Simulation summary

A (010) slab of Sr-Pd-In compound Sr₂PdIn₂ in C2/m (8.8 Å slab) was studied in HSE06, where its density of electronic states g(E) within roughly 0.2 eV on either side of the Fermi level equals 0.529 states/eV per atom.

A (100) slab of scandium tin telluride ScSnTe in P4/nmm (10.1 Å slab) was studied in r2SCAN, where its density of electronic states g(E) within roughly 0.2 eV on either side of the Fermi level equals 0.548 states/eV per atom.